Computed values

Zr6AuAl [No. 123] by r2SCAN meta-GGA (remark: metallic, and in good metals electrons carry most of the heat) → bulk over shear modulus 2.49, longitudinal sound speed 4.68 km/s, transverse sound speed 2.40 km/s, mean sound speed 2.68 km/s, Debye temperature 290 K, minimum lattice thermal conductivity 0.69 W/(m K)
SrMg2Ge2 [No. 139] by r2SCAN meta-GGA (remark: metallic, and in good metals electrons carry most of the heat) → bulk over shear modulus 1.35, longitudinal sound speed 5.04 km/s, transverse sound speed 3.08 km/s, mean sound speed 3.40 km/s, Debye temperature 354 K, minimum lattice thermal conductivity 0.76 W/(m K)
Zr2Nb3W [R-3m] by r2SCAN meta-GGA (remark: metallic, and in good metals electrons carry most of the heat) → bulk over shear modulus 4.07, longitudinal sound speed 4.85 km/s, transverse sound speed 2.09 km/s, mean sound speed 2.36 km/s, Debye temperature 260 K, minimum lattice thermal conductivity 0.69 W/(m K)
Mg5Ga4Sn [No. 123] by r2SCAN meta-GGA (remark: metallic, and in good metals electrons carry most of the heat) → bulk over shear modulus 2.87, longitudinal sound speed 4.19 km/s, transverse sound speed 2.04 km/s, mean sound speed 2.30 km/s, Debye temperature 254 K, minimum lattice thermal conductivity 0.63 W/(m K)